According to HSE03, a freestanding sheet of PtSeS has a calculated band gap of 1.99 eV.
According to r2SCAN+D4, the neutral Cu_i defect in antifluorite K2O (48 atoms/cell) has a net spin magnetic moment per cell of 1 μB and a maximum atom-resolved spin moment of 0.135 μB.
At the DFT (PBEsol) level, the neutral Mn_Cr defect in MnCr2O4 (space group I41md) (vs. pure elements, 28 atoms/cell) shows an energy of formation of 0.97 eV.
According to DFT (r2SCAN), WMoC(001) surface (space group P21212) (12.0 Å thick) has a γ_surf of 3.34 J/m².
According to DFT (PBE), a freestanding sheet of W4Te5Se3 has a calculated band gap of 1.33 eV.
According to DFT (LDA), a freestanding sheet of 3R-MoSe2 (space group R3m) (layer count 2) (remark: doubtful) has a valence band maximum below the vacuum level of 5.23 eV.
According to DFT (LDA), Y3In2N5(11-20) surface (space group R-3m) (3.4 Å thick) has a valence band maximum below the vacuum level of 4.02 eV.
At the r2SCAN+rVV10 level, the Br_S defect (next to 3 Mo) in TaMoS4 (space group P-6m2) (1-in-16 replacement) shows a density of states N(E) averaged over approximately E_F ± 0.4 eV of 0.408 states/eV per atom.
According to DFT (PBEsol), L12-ordered Au3Ag(111) surface (4.7 Å thick) has a density of states N(E) averaged over approximately E_F ± 0.2 eV of 0.290 states/eV per atom.
At the DFT (PBEsol) level, C substituting for N in AlN (space group Fm-3m) (6.25% C) (remark: doubtful) shows a net spin magnetic moment per cell of 0.344 μB and a maximum atom-resolved spin moment of 0.083 μB.
At the DFT (r2SCAN) level, SnPbSi2O8 (space group Pm) shows a unit-cell edge length a of 4.446 Å, a length of lattice vector b of 2.989 Å, a lattice parameter c of 9.307 Å, a volumetric mass density of 6.848 g/cc, a mean nearest-neighbour distance of 1.871 Å and a mean nearest-neighbour (NN) distance of lead for a coordination number of 6 of 2.129 Å.
At the DFT (PBE) level, the O_N defect (site 2 of 4) in α-Si3N4 (1-in-16 replacement) shows a unit-cell edge length a of 7.905 Å, a lattice parameter c of 5.660 Å, a doped-site bond distance d_avg, averaged over the 3 nearest neighbours of 1.840 Å and a per-atom volume change ΔV/V_0 of 1.506 %.